According to RPBE//rev-vdW-DF2, the Langmuir–Hinshelwood step HCOOH* + F* → HCOO* + HF* on the (110) surface of Mo precovered with 7.1 F per nm² (slab area 1.12 × 10⁻¹⁴ cm² per cell) (remark: the layer rearranges into a higher form than its reference, and a lower one may exist) has a ΔE‡ from the separately adsorbed reactants of 0.47 eV and a transition-state destabilization relative to the clean surface, both energies referenced to the gas (positive = less stable) of 1.14 eV.
At the RPBE//rev-vdW-DF2 level, the reaction cod* + O* → cyclo[CCH2CH2CHCHCH2CH2CH]* + OH* on Ru(0001) (cod: 1,5-cyclooctadiene) shows a ΔE‡ from the separately adsorbed reactants of 1.28 eV.